[DFT-LDA] stishovite (SiO2) (P42/mnm), at 8 GPa: mh* (harmonic average over directions) = 1.177 m_e
[DFT-LDA] K₄Cl₃F (Pm3̄m, cubic) (remark: doubtful): mh* (harmonic average over directions) = 3.976 m_e
[DFT (r2SCAN)] rhombohedral germanium(II) telluride, ε_biax = +0.8% in the (0001) plane: mh* (harmonic average over directions) = 0.193 m_e, strain energy = 0.950 meV/atom, average in-plane normal stress (+ tensile, − compressive) = 0.742 GPa; vs lab value: GeTe (R3m): hole mass 0.3 m_e (2e+20 carriers per cm³, density-of-states)
[DFT (r2SCAN)] InAlP2 (P3m1): mh* (harmonic average over directions) = 0.336 m_e
[DFT (PBE)] gallium monophosphide: mh* (harmonic average over directions) = 0.214 m_e; vs lab value: hole mass 0.6 m_e (weighted average)
[DFT (PBEsol)] pyrite iron disulphide (Pa3̄, cubic), 15 GPa (remark: doubtful: the gap is so narrow that the bands may be inverted): mh* (harmonic average over directions) = 1.526 m_e
[DFT-LDA] NaLi₂Bi (Fm3̄m, cubic): mh* (harmonic average over directions) = 0.133 m_e
[DFT (PBEsol)] InAl2N3 (I-4m2), -4.5% biaxial strain in the (001) plane (remark: doubtful): mh* (harmonic average over directions) = 0.946 m_e